Computed values

* Nb2TiVO8 (space group Imm2, no. 44), (1 0 0) slab, 10.0 Å thick film: r²SCAN (remark: doubtful: a label or description may not fit the structure that was computed) magnetic moment per atom 0.25 μB/atom
* Rb2VF2Cl4 (space group C2/m, no. 12): PBEsol+SOC magnetic moment per atom 0.11 μB/atom
* orthorhombic CuGeO3 (space group Pmma): rVV10 (remark: not the ground state) magnetic moment per atom 0.20 μB/atom
* TaTi2O6 (space group P4_2/mnm, no. 136), (0 0 1) slab, 4.5 Å thick film: r2SCAN+D3(BJ)-ATM magnetic moment per atom 0.11 μB/atom
* BaCoF6 (space group R-3m, no. 166), (11-20) slab, 7.3 Å thick film: PBEsol magnetic moment per atom 0.12 μB/atom
* SmFeO3 (space group Pnma, no. 62): PBEsol (remark: doubtful: the cells may differ in a second way, such as a distortion that only some of them made, so their differences needn't come from the stated change) magnetic moment per atom 1.65 μB/atom [observed: saturation moment per atom 0.0082 μB (orthoferrite, in a saturating field, weak ferromagnetic moment of canted antiferromagnet)]
* TiV2Se6 (space group C2/m, no. 12), 2D sheet, 2 monolayers: rVV10 magnetic moment per atom 0.23 μB/atom
* V2MnPd8 (space group C2/m, no. 12): LDA magnetic moment per atom 0.50 μB/atom
* MgMnRhPt (space group F-43m, no. 216): LDA magnetic moment per atom 1.04 μB/atom
* CoPd3 (space group P4/mmm, no. 123), (1 1 0) slab, 7.6 Å thick film: PBEsol magnetic moment per atom 0.75 μB/atom
* Fe3Pt2Ni (space group C2/m), (100) surface, 6.4 Å film: PBEsol magnetic moment per atom 1.68 μB/atom
* Fe4CoPt3 (space group I4/mmm, no. 139), (1 0 0) slab, 5.6 Å thick film: r²SCAN magnetic moment per atom 1.99 μB/atom